crystal	system	method	remark	harmonic wavenumber of the O–H stretching mode [cm^-1]	O-H bond length [Å]	net charge on H by Bader partitioning [e]
interstitial H in amorphous In-Ga-Mg-O with an In:Ga:Mg atomic ratio of 1:1:1	charge -1, as a hydroxyl whose O is bonded to Mg at 1.97 Å, Mg at 2.05 Å, In at 2.12 Å, with the next O 1.68 Å from H	r2SCAN meta-GGA	a learned potential made the glass; this method's wavenumbers just missed their lab check	3003	1.003	0.64
interstitial H in amorphous In-Hf-Zn-O with an In:Hf:Zn atomic ratio of 3:1:2	charge +1, as a hydroxyl whose O is bonded to In at 2.16 Å, Hf at 2.19 Å, In at 2.32 Å, with the next O 1.54 Å from H	r2SCAN meta-GGA	a learned potential made the glass; this method's wavenumbers just missed their lab check	2766	1.012	0.61
interstitial H in amorphous SnO2	charge +1, as a hydroxyl whose O is bonded to Sn at 2.08 Å, Sn at 2.18 Å, with the next O 1.67 Å from H	r2SCAN meta-GGA	a learned potential made the glass; this method's wavenumbers just missed their lab check	3104	0.997	0.64
interstitial H in amorphous In-La oxide (In:La = 5:1)	charge +1, as a hydroxyl whose O is bonded to In at 2.17 Å, In at 2.24 Å, In at 2.40 Å, with the next O 1.64 Å from H	r2SCAN meta-GGA	a learned potential made the glass; this method's wavenumbers just missed their lab check	2870	1.009	0.62